{"formula": "tetragonal CaAgCu2F8", "sg": "I-4", "xc": "DFT-r2SCAN", "Js [T]": 0.076}
{"formula": "monoclinic RbYP2O7", "sg": "P21/c", "xc": "DFT-HSE06", "computed minimum direct band gap [eV]": 6.92, "computed Eg (with SOC) [eV]": 6.87}
{"formula": "La8Rh5Au", "sg": "I-4", "xc": "DFT-r2SCAN", "La 5d electron count per atom (filled states)": 2.1, "lanthanum 5d band centre (filled states only, Fermi level at zero) [eV]": -2.09, "La 4f electron count per atom (filled states)": 0.2, "lanthanum 4f band centre (filled states only, Fermi level at zero) [eV]": -2.01, "Rh 4d electron count per atom (filled states)": 8.4, "rhodium 4d band centre (filled states only, Fermi level at zero) [eV]": -2.45}
{"formula": "trigonal Sr2Bi2Te5", "sg": "P-3m1", "xc": "r2SCAN+rVV10", "bulk modulus [GPa]": 31.9}
{"formula": "tetragonal Mn2Ni9Zn", "sg": "P4/mmm", "xc": "DFT-r2SCAN", "volume-normalized absorption cross section of a small nanosphere in water (400–700 nm) [μm²/μm³]": 13, "volume-normalized absorption cross section of a small nanosphere in water (700–1350 nm) [μm²/μm³]": 4.8}
{"formula": "Mg5Au3In", "sg": "P63/mcm", "xc": "DFT-r2SCAN", "bulk modulus B [GPa]": 72}
{"formula": "triclinic BaCo(SO4)2", "sg": "P-1", "xc": "r2SCAN+U", "modulus of elasticity in shear [GPa]": 27.9, "tensile modulus [GPa]": 71.2, "Poisson ratio (ν)": 0.28, "density ρ [g cm⁻³]": 3.85, "bulk modulus [GPa]": 45.3, "Ranganathan–Ostoja-Starzewski anisotropy index": 1.1}
{"formula": "trigonal KBiMgBr6", "sg": "P312", "xc": "r2SCAN+rVV10 shifted to the HSE06 gap", "ordinary refractive index at 589 nm": 2.06, "index of refraction along c at a wavelength of 589 nm": 1.99}
{"formula": "tetragonal CaV2Ru3", "sg": "P4/mmm", "xc": "DFT-r2SCAN", "CIELAB lightness L*": 83, "a* (CIELAB colour)": -1, "CIELAB yellow-blue coordinate b*": 0.00, "chroma in the CIE L*a*b* colour space": 1}
{"formula": "trigonal RbAgMnBr6", "sg": "P312", "xc": "r2SCAN+U+rVV10 shifted to the HSE06 gap", "static refractive index n(0)": 2.74, "optical permittivity ε_opt": 7.53, "n(589 nm)": 1.88, "birefringence Δn at long wavelengths": 0.631, "double refraction for 589 nm light": 0.110, "threshold energy for direct absorption of 1 per micrometer [eV]": 0.69}
{"formula": "triclinic Bi2Se4Cl7", "sg": "P-1", "xc": "DFT-HSE06", "computed energy band gap [eV]": 1.59}
{"formula": "tetragonal Ta5NbIr2", "sg": "P-4m2", "xc": "DFT-r2SCAN", "total DOS at the Fermi energy calculated with SOC [per eV per atom]": 0.33, "cohesive energy per atom with spin-orbit coupling (SOC) [eV atom⁻¹]": 7.64}
{"formula": "trigonal RaNiIO6", "sg": "P312", "xc": "r2SCAN shifted to the HSE06 gap", "static refractive index n(0)": 1.99, "optical permittivity ε_opt": 3.97, "n(589 nm)": 2.13, "birefringence Δn at long wavelengths": 0.216, "double refraction for 589 nm light": 0.302, "threshold energy for direct absorption of 1 per micrometer [eV]": 2.36}
{"formula": "Rb2Cd3SnP4", "sg": "Cm", "xc": "r2SCAN+rVV10", "plasma frequency [eV]": 0.51, "RMS Fermi velocity [×10⁵ m/s]": 2.65, "product of electrical resistivity ρ and carrier mean free path λ [×10⁻¹⁶ Ω m²]": 569, "lowest plasma frequency ωp [eV]": 0.12, "maximum plasma energy ħω_p [eV]": 0.67, "ρ0λ along the best axis [×10⁻¹⁶ Ω m²]": 347}
{"formula": "monoclinic K2U2HfS6", "sg": "C2/m", "xc": "r2SCAN+rVV10", "shortest Hf–S bond length [Å]": 2.58, "shortest U–S bond length [Å]": 2.79, "shortest K–S bond length [Å]": 3.14}
{"formula": "rhombohedral BaRhInSn", "sg": "R3m", "xc": "DFT-r2SCAN", "ρλ along the worst axis [×10⁻¹⁶ Ω m²]": 20.6}
{"formula": "orthorhombic YPd2Cu2Ag", "sg": "Imm2", "xc": "DFT-r2SCAN", "mean Bader charge on yttrium atoms [e]": 1.77, "mean Bader charge on palladium atoms [e]": -0.67, "mean Bader charge on copper atoms [e]": -0.10, "mean Bader charge on silver atoms [e]": -0.23}
{"formula": "hexagonal Pd6Ge2Sb", "sg": "P-62m", "xc": "DFT-r2SCAN", "average Bader volume of Pd [Å³]": 16.4, "average Bader volume of Ge [Å³]": 14.0, "average Bader volume of Sb [Å³]": 16.5}
{"formula": "Sc2Ni2Cu", "sg": "C2/c", "xc": "DFT-r2SCAN", "bare intraband plasma frequency ħω_p [eV]": 3.09, "unscreened plasma energy (minimum over polarisation directions) [eV]": 2.18, "lowest volume plasmon energy Ep [eV]": 13.16, "localised surface plasmon Q factor (−ε1/ε2) for 633 nm light": 0.11, "solar absorptance αs (opaque) [%]": 40, "T_vis of a 10 nm film [%]": 23}
{"formula": "orthorhombic VMn2Si6", "sg": "C222", "xc": "DFT-r2SCAN", "mean Bader charge on vanadium atoms [e]": 0.82, "mean Bader charge on manganese atoms [e]": 0.15, "mean Bader charge on silicon atoms [e]": -0.19}
{"formula": "rhombohedral AgAuSn6", "sg": "R-3", "xc": "DFT-r2SCAN", "E_form [eV atom⁻¹]": 0.10}
{"formula": "orthorhombic TiMnCoPt", "sg": "Pmmm", "xc": "DFT-r2SCAN", "elastic stiffness constant C11 [GPa]": 253, "elastic stiffness constant C12 [GPa]": 159, "elastic stiffness constant C13 [GPa]": 161, "elastic stiffness constant C22 [GPa]": 223, "elastic stiffness constant C23 [GPa]": 79.5, "elastic stiffness constant C33 [GPa]": 250}
{"formula": "orthorhombic Ni14PtSn", "sg": "Amm2", "xc": "DFT-r2SCAN", "E_form [eV atom⁻¹]": 0.02}
{"formula": "Zr5Ir2Bi2", "sg": "Cmce", "xc": "DFT-r2SCAN", "computed energy band gap [eV]": 0.00}
{"formula": "trigonal Cs3Tl(SO4)2", "sg": "P-3m1", "xc": "r2SCAN shifted to the HSE06 gap", "threshold energy for direct absorption of 1 per micrometer [eV]": 6.38, "computed optical absorption onset relative to Eg [eV]": 0.63, "threshold energy for direct absorption of 10 per micrometer [eV]": 6.49, "α_direct at λ = 589 nm [per μm]": 0.00, "maximum theoretical PV efficiency for a 0.5-micrometer-thick absorber (direct absorption only) [%]": 0.0}
{"formula": "Ca4Rh2Zn3", "sg": "C2/m", "xc": "DFT-r2SCAN", "Rh 4d electron count per atom (filled states)": 9.0, "rhodium 4d band centre (filled states only, Fermi level at zero) [eV]": -2.07, "Zn 3d electron count per atom (filled states)": 10, "zinc 3d band centre (filled states only, Fermi level at zero) [eV]": -7.17}
{"formula": "perovskite LaErO3", "xc": "DFT-r2SCAN", "electron effective mass [m0]": 3.00}
{"formula": "monoclinic C6H16Cl2CuN8O2S2", "sg": "P21/c", "xc": "r2SCAN+rVV10", "average Bader volume of Cl [Å³]": 33.5}
{"formula": "Ag4Au2In3", "sg": "P-1", "xc": "DFT-r2SCAN", "In 5p electron count per atom (filled states)": 2.4, "indium 5p band centre (filled states only, Fermi level at zero) [eV]": -3.74}
{"formula": "tetragonal V2CrRu", "sg": "P4/mmm", "xc": "DFT-r2SCAN", "mean Bader charge on vanadium atoms [e]": 0.82, "mean Bader charge on chromium atoms [e]": -0.10, "mean Bader charge on ruthenium atoms [e]": -1.54}
{"formula": "NH4PO2N2H4", "sg": "P21/c", "xc": "r2SCAN+rVV10", "electron effective mass m* along a direction tilted 3° from the reciprocal axis a* [m0]": 0.49, "electron mass parallel to the b-axis [m0]": 0.52, "me* (3° from [001]) [m0]": 0.54}
{"formula": "hexagonal Zr5Au3S", "sg": "P63/mcm", "xc": "DFT-r2SCAN", "ρλ along the worst axis [×10⁻¹⁶ Ω m²]": 40.3, "current spin polarisation P [%]": 4}